Computed values

* antifluorite Na2S, +1.6% biaxial strain parallel to (001): DFT (LDA) energy relative to the unstrained cell 2.277 meV/atom, mean in-plane stress, positive in tension 1.034 GPa
* Ga2PAs [Cm], +3% uniaxial strain along [100]: WC energy relative to the unstrained cell 6.981 meV/atom, uniaxial stress, positive in tension 3.402 GPa
* Li3Ga [Fm-3m, #225], ε = +1% along [111], all other strain components zero: MACE-MPA-0 (machine-learned potential) energy relative to the unstrained cell 0.286 meV/atom, uniaxial stress, positive in tension 0.556 GPa
* TiBiFe2O6 [R3], -2.25% uniaxial strain along [0001], other dimensions held: SevenNet-0 (machine-learned potential) (remark: not the ground state) energy relative to the unstrained cell 2.596 meV/atom, uniaxial stress, positive in tension -3.108 GPa
* HfZrO4 [Pmmn, #59], -2% biaxial strain parallel to (001): PET-MAD-S 1.6 (machine-learned potential) energy relative to the unstrained cell 16.90 meV/atom, mean in-plane stress, positive in tension -12.41 GPa
* CaZnO2 [P3m1, #156], -3% biaxial strain parallel to (11-20): MACE-MPA-0 (machine-learned potential) energy relative to the unstrained cell 6.808 meV/atom, mean in-plane stress, positive in tension -2.132 GPa
* GaP [R-3m, #166], -0.5% biaxial strain parallel to (11-20): MACE-MPA-0+D3(BJ) (machine-learned potential) energy relative to the unstrained cell 0.543 meV/atom, mean in-plane stress, positive in tension -0.851 GPa
* Zn10SSe8Te [Cm, #8], (001)-plane biaxial strain: -3%, cell clamped out of plane: DFT-PBEsol energy relative to the unstrained cell 21.31 meV/atom, mean in-plane stress, positive in tension -5.013 GPa
* B2 VRu [Pm-3m], -2% biaxial strain in the (001) plane: SevenNet-l3i5 (machine-learned potential) energy relative to the unstrained cell 8.036 meV/atom, mean in-plane stress, positive in tension -4.493 GPa
* Cd2Zn6S7Se [P3m1, #156], -0.8% biaxial strain parallel to (0001): PET-OMAD-S (machine-learned potential) energy relative to the unstrained cell 1.065 meV/atom, mean in-plane stress, positive in tension -1.040 GPa
* CsNaF2 [R-3m], +0.5% biaxial strain in the (0001) plane: revPBE energy relative to the unstrained cell 0.141 meV/atom, mean in-plane stress, positive in tension 0.197 GPa
* Ge4SSe3 [Pm, #6], (001)-plane biaxial strain: +1%, cell clamped out of plane: rev-vdW-DF2 energy relative to the unstrained cell 1.211 meV/atom, mean in-plane stress, positive in tension 0.945 GPa
* InGaNSb [R3m, #160], (10-10)-plane biaxial strain: +2.4%, cell clamped out of plane: SevenNet-l3i5 (machine-learned potential) energy relative to the unstrained cell 10.39 meV/atom, mean in-plane stress, positive in tension 2.902 GPa
* ZrTi2SnS8 [C2/m, #12], uniaxial strain ε = +1.5% along [100]: GFN1-xTB (tight binding) (remark: doubtful: it relaxed to a cell whose proportions differ from the given one's by over 8%) energy relative to the unstrained cell 0.189 meV/atom, uniaxial stress, positive in tension 0.534 GPa
* MgCuO2 [P-6m2, #187], +2% biaxial strain parallel to (0001): DFT-PBEsol (remark: doubtful) energy relative to the unstrained cell 4.335 meV/atom, mean in-plane stress, positive in tension 4.121 GPa
* Cd2HgZnS4 [P3m1, #156], -0.8% biaxial strain parallel to (0001): PET-OMAD-S (machine-learned potential) energy relative to the unstrained cell 0.853 meV/atom, mean in-plane stress, positive in tension -0.756 GPa